First-principles data

At the r2SCAN+rVV10//rev-vdW-DF2 level, the elementary step SiI4* → SiI3* + I* at the Co/Si-terminated (100) surface of CoSi (remark: not checked against measurements; an adsorbate has partly split; the slab's lower magnetic state isn't used) shows an energy change of the surface reaction, each species adsorbed on its own of -0.23 eV.

According to PBEsol on rescaled r2SCAN geometries, a free-standing 0.63 nm thick (110) film of RhAl [Pm-3m] (3 atomic layers, with 8 H atoms/nm² adsorbed in an ordered layer on the top face) (remark: this method missed its lab check on elements' work functions) has an average work function of the top and bottom surfaces of 4.91 eV.

At the ωB97M-V/SMD//B3LYP-D4 level, the first intermediate in the aqueous oxidation of the Ge-H bond of GeF3-H by peracetic acid (3 further explicit waters, etchant at 1 mol/L, multistep oxidation; at this point: adduct) shows a WBI of the Ge–H bond to the leaving group of 0.88, a net atomic charge of the germanium centre from intrinsic atomic orbitals of 1.59 e, a net atomic charge of the leaving H from IAO population analysis of -0.11 e and a Wiberg index of the Ge–O bond just formed of 0.62.

At the r2SCAN+rVV10 level, the reaction O-H* + HfCpCl3 → O-Hf(C5H5)Cl2* + HCl (HfCpCl3 = trichloro(cyclopentadienyl)hafnium) at a full inhibitor layer of bis(dimethylamino)dimethylsilane (bound by SiMe2(NMe2)2 + H* → SiC4H12N* + C2H7N; 1.7 per nm²) on amorphous HfO2 with 6.7 OH per nm² (1.19 nm² cell) (remark: not checked against measurements; one patch of a glass that a learned potential made) shows a reaction energy from the separated reactants to the separated products of 0.88 eV.

At the TASK level, Si dangling bond back-bonded to two Si and one O near the Al2O3/Si(001) interface (0.6 Å into the Si from interface 1, the upper (001) face of Si against Al2O3) (remark: one site in one model; the same calculation in HSE06 failed its lab check) shows a +1/0 trap level above the silicon valence band edge of 0.53 eV and a 0/-1 trap level above the silicon valence band edge of 0.56 eV.

At the HSE06 on r2SCAN geometries level, P63mc 4H-SiC with 6.25% Sn occupancy of the C sublattice (3.0×10²¹ cm⁻³) (periodic array of neutral dopants, site beside 4 Si (hexagonal), at the undoped r2SCAN lattice, site symmetry 3m, no spin-orbit coupling) (remark: not checked against measurements; another form is close in energy, and other methods may prefer it; the doped cell is a semimetal) shows a change in energy with doping of the lowest level arising from valence band edge splitting of -0.342 eV, a VBM spectral weight (lowest split component) of 70 %, a doping-induced shift of the second-lowest sublevel of the split valence band edge of 2.978 eV, a share of the valence-band-edge spectral weight in the second-lowest split level of 8 %, a shift on doping of the third-lowest level into which the valence band edge splits of 3.602 eV and a spectral weight of the third-lowest level into which the valence band edge splits of 7 %.

At the LDA level, polar orthorhombic (Pca21) Hf0.5Zr0.5O2 with Al on 12.5% of the cation sites and W on 6.25% of the cation sites (stress-free, one quasi-random Hf13Zr13Al4W2O64 cell, single domain, axis 1 the long one and 3 along the polarization as counted from fluorite) (remark: not checked against measurements; uncertain, as one strain is very soft) shows a piezoelectric coefficient d33 of -3.9 pm/V, a piezoelectric coefficient d31 of -7.3 pm/V, a piezoelectric coefficient d32 of -2.5 pm/V, a piezoelectric coefficient d15 of -7.8 pm/V and a piezoelectric coefficient d24 of 8.3 pm/V.

At the optB88-vdW//rev-vdW-DF2 level, CH3N(CH)CHCN(CH3)CH3* + O* → CH3N(CH)CHCN(CH2)CH3* + OH* on Co(0001) (remark: the same calculation in rev-vdW-DF2 missed its lab check) shows an activation energy relative to the separately adsorbed reactants of 1.38 eV.

According to ωB97M-V//ωB97X-D3(BJ), gaseous GeCl2(OH2) (name: aquadichlorogermanium) has an energy of the relaxed cation relative to the cation at the neutral geometry of -0.76 eV.

According to DD-PBE0, the O-site N dopant in amorphous InGaZnO (In/Ga/Zn = 1/2/1) (at an O site originally bonded to Ga at 1.84 Å, Ga at 1.93 Å, In at 2.10 Å, Zn at 2.30 Å) (remark: a learned potential made the glass; not checked against measurements, and a related check on crystals missed; one site in one model) has a (+/-) defect level below the bottom of the conduction band of 1.51 eV and a (+/-) defect level above the top of the valence band of 2.23 eV.

According to rev-vdW-DF2, the surface reaction CHCHC_ads → CHC_ads + CH_ads over Mo(110) (remark: this method missed its lab check) has a reaction barrier measured from the adsorbed reactant of 0.38 eV.

According to r2SCAN+rVV10, boron- and gadolinium-codoped wurtzite AlN, with 8.33% and 8.33% of cation sites occupied, respectively (stress-free, one quasi-random Al40B4Gd4N48 cell) has a mean net Bader charge of Al of 2.49 e, a mean net Bader charge of B of 2.20 e, a mean net Bader charge of Gd of 1.85 e and a mean net Bader charge of N of -2.42 e.

According to scalar-relativistic MP2, the niobium–thallium neutral-atom pair in isolation (lowest electronic state found, spin-unrestricted) (remark: unlike r2SCAN's) has a number of unpaired electrons (nα − nβ) at r = 1 Å of 0.00.

At the r2SCAN+rVV10//rev-vdW-DF2 level, CH3CHCHC adsorbed on the (010) surface of ScSi with mixed Sc/Si termination (lattice parameters c < a < b) (remark: the same calculation in rev-vdW-DF2 missed its lab check; the program warned about an electronic state) shows a ΔEf [CH4(g)/H2(g) reference] of 4.25 eV.

At the HSE06 level, a vacancy on the B sublattice (V_{B}) in h-BN [#194] (at the measured lattice, charge -1, spin 1, about D3h symmetry, nucleus: N with 2 B at 1.40 Å, with the most spin, mean of 3 alike) shows an isotropic ¹⁴N hfcc of 55.6 MHz, an axial part b of the ¹⁴N hyperfine interaction (A∥ = a_iso + 2b) of 14.7 MHz, a CQ(¹⁴N) of 2.10 MHz, a ηQ of 0.01, a Voronoi spin population of the atom of 0.592 electrons and a s contribution to the site's PAW-sphere spin magnetisation of 0.045 electrons.

At the r2SCAN+rVV10 level, a free-standing (110) film of 7 cation layers cut from polar orthorhombic (Pca21) Hf0.5Zr0.5O2 (polar axis c, Hf and Zr in alternate planes, bare) (remark: not checked against measurements) shows an avg. bond length (cation layer no. 7 from the higher-vacuum-level surface) of 2.069 Å.